Simulation summary

TiCoGa5 [P4/mmm] / r2SCAN / formation energy: -0.32 eV per atom
SrHfB2O6 [R-3, no. 148] / Boltzmann equation in the hybrid HSE06 / share of the lattice thermal conductivity that is tunnelling between modes at 300 K by the Boltzmann equation in HSE06: 4.50 % / ratio of the best direction's lattice thermal conductivity to the worst's at 300 K by the Boltzmann equation in HSE06: 1.57 / lattice thermal conductivity in its worst direction at 300 K by the Boltzmann equation in HSE06: 3.59 W/(m K) / mean width of the phonons, as a share of their frequency, at 300 K by the Boltzmann equation in HSE06: 1.99 % / mean lattice thermal conductivity at 300 K by the Boltzmann equation in HSE06: 4.96 W/(m K) / mean lattice thermal conductivity in HSE06 at 300 K in grains of 20 nm: 2.41 W/(m K)
WHgN2 [P63/mmc, no. 194], temperature: 300, grain: 50, mass of: Hg, mass: 112.4 / Boltzmann equation in r²SCAN, with Hg's mass set to 112.4 / mean width of the phonons, as a share of their frequency, at 300 K by the Boltzmann equation in r2SCAN, with one element's mass changed: 0.40 % / share of the lattice thermal conductivity that is tunnelling between modes at 300 K by the Boltzmann equation in r2SCAN, with one element's mass changed: 0.25 % / share of the heat-carrying phonons' scattering that is by four-phonon collisions at 300 K by the Boltzmann equation in r2SCAN, with one element's mass changed: 11.7 % / free path beyond which half of the heat is carried at 300 K by the Boltzmann equation in r2SCAN, with one element's mass changed: 125.7 nm
Sc3BiTe2 [R-3m, no. 166] / r2SCAN / ratio of the second-greatest to the greatest of the three principal plasma energies: 0.93 / share of sunlight that a flat surface absorbs: 60 % / transmittance of daylight through a film 200 nm thick: 0.00 % / plasmonic quality −ε1/ε2 at 555 nm: 0.00 / reflectance at 555 nm: 29 % / contrast of the reflectance between polarisations at 555 nm: 1 points